DFT (PBEsol) run on TlAsGe2N4 (space group I-4), at 4 GPa finished: density of states within about 0.2 eV of the Fermi energy = 0.693 states/eV per atom
r2SCAN meta-GGA run on Mo₃Ru₃P₂ (space group Pm, No. 6) finished: density of states within about 0.2 eV of the Fermi energy = 0.660 states/eV per atom
DFT-LDA run on HfTaSi₄ (space group F222, No. 22) finished: density of states within about 0.2 eV of the Fermi energy = 0.218 states/eV per atom
r2SCAN+rVV10 run on Fe₂SSe (space group P4/nmm, No. 129), (001) biaxial strain, ε = +1.5% (remark: doubtful) finished: density of states within about 0.2 eV of the Fermi energy = 0.593 states/eV per atom
r2SCAN meta-GGA run on RhAuPb₄ (space group I422, No. 97), uniaxial ε_[110] = +1.6%, ε⊥ = 0 finished: density of states within about 0.2 eV of the Fermi energy = 0.504 states/eV per atom
AM05 run on AlCu (space group Pm-3m), at 4 GPa finished: density of states within about 0.2 eV of the Fermi energy = 0.299 states/eV per atom
DFT-LDA run on Pb2Cr2Te5 (space group P-3m1) finished: density of states within about 0.2 eV of the Fermi energy = 0.332 states/eV per atom, spin polarization near the Fermi level = 62.93 %, maximum atom-resolved spin moment = 3.126 μB
SCAN run on W₂Mo (space group Cmme, No. 67), (001) biaxial strain, ε = +3.6% finished: density of states within about 0.2 eV of the Fermi energy = 0.480 states/eV per atom
PBE+D3(BJ) run on TlInTe3 (space group R3m) finished: density of states within about 0.2 eV of the Fermi energy = 0.493 states/eV per atom
PW91 run on rutile vanadium dioxide finished: density of states within about 0.2 eV of the Fermi energy = 0.518 states/eV per atom, spin polarization near the Fermi level = 97.17 %, maximum atom-resolved spin moment = 0.936 μB
r2SCAN meta-GGA run on VBiAl₂O₆ (space group R3, No. 146), lattice fixed to that of ScBiAl₂O₆ finished: density of states within about 0.2 eV of the Fermi energy = 0.454 states/eV per atom, spin polarization near the Fermi level = 100 %, maximum atom-resolved spin moment = 1.905 μB
DFT (PBE) run on Sc₂RuAlO₆ (space group I4/m, No. 87) finished: density of states within about 0.2 eV of the Fermi energy = 0.434 states/eV per atom, spin polarization near the Fermi level = -95.42 %, maximum atom-resolved spin moment = 0.537 μB
AM05 run on RuPt (space group P6̄m2, No. 187), P = 6 GPa finished: density of states within about 0.2 eV of the Fermi energy = 1.314 states/eV per atom, Fermi velocity averaged over the Fermi surface = 3.766 10⁵ m/s
DFT (PBEsol) run on TiWN2 (space group P-6m2), at 4 GPa finished: density of states within about 0.2 eV of the Fermi energy = 0.475 states/eV per atom, Fermi velocity averaged over the Fermi surface = 2.528 10⁵ m/s
DFT (PBEsol) run on Mn₂NCl (space group P3m1, No. 156), magnetic ordering: ferromagnetic finished: density of states within about 0.2 eV of the Fermi energy = 0.798 states/eV per atom, Fermi velocity averaged over the Fermi surface = 1.883 10⁵ m/s, spin polarization near the Fermi level = 62.78 %, maximum atom-resolved spin moment = 2.481 μB
DFT (PBEsol) run on WSi (space group P-6m2) finished: density of states within about 0.2 eV of the Fermi energy = 0.323 states/eV per atom, Fermi velocity averaged over the Fermi surface = 4.904 10⁵ m/s, orientationally averaged unscreened plasma frequency = 3.829 eV, Drude plasma frequency for light polarized in the basal plane = 3.502 eV, c-axis unscreened plasma energy = 4.411 eV, direction-averaged ρλ = 17.90 10⁻¹⁶ Ω m²
DFT (PBE) run on Mo₂NbW₂C₅ (space group R3̄m, No. 166), P = 10 GPa finished: density of states within about 0.2 eV of the Fermi energy = 0.509 states/eV per atom
DFT-LDA run on GaAl (space group R3̄m, No. 166) finished: density of states within about 0.2 eV of the Fermi energy = 0.401 states/eV per atom, Fermi velocity averaged over the Fermi surface = 14.23 10⁵ m/s
DFT (PBEsol) run on ZrWTi2N4 (space group P-3m1) finished: density of states within about 0.2 eV of the Fermi energy = 0.543 states/eV per atom
DFT-LDA run on Ag₂IBr (space group P4/mmm, No. 123) (remark: doubtful) finished: density of states within about 0.2 eV of the Fermi energy = 0.070 states/eV per atom
DFT (PBEsol) run on Ni₂SnBi (space group P6̄m2, No. 187), lattice fixed to that of Cu₂SnBi finished: density of states within about 0.2 eV of the Fermi energy = 0.620 states/eV per atom, orientationally averaged unscreened plasma frequency = 5.743 eV, Drude plasma frequency for light polarized in the basal plane = 6.366 eV, c-axis unscreened plasma energy = 4.232 eV, direction-averaged ρλ = 10.10 10⁻¹⁶ Ω m², (ρλ)_ab = 8.289 10⁻¹⁶ Ω m²
DFT-LDA run on Au₂Ga₂SSe₃ (space group P3m1, No. 156) finished: density of states within about 0.2 eV of the Fermi energy = 0.409 states/eV per atom
DFT (PBE) run on FeCoPdNi (space group Pmmm, No. 47) finished: density of states within about 0.2 eV of the Fermi energy = 0.734 states/eV per atom, Fermi velocity averaged over the Fermi surface = 3.551 10⁵ m/s, spin polarization near the Fermi level = -60.27 %, maximum atom-resolved spin moment = 2.940 μB
DFT (PBE) run on L12 Pd₃Fe, (001) biaxial strain, ε = -1.2% finished: density of states within about 0.2 eV of the Fermi energy = 0.916 states/eV per atom, Fermi velocity averaged over the Fermi surface = 2.957 10⁵ m/s, spin polarization near the Fermi level = -50.24 %, maximum atom-resolved spin moment = 3.284 μB, ΔE vs. the undeformed cell = 2.682 meV atom⁻¹, average in-plane stress (σxx + σyy)/2 (tensile > 0) = -2.442 GPa [experiment: unstrained Pd3Fe (Cu3Au type, Pm-3m): ordered moment 2.72 μB (for Fe, ordered state)]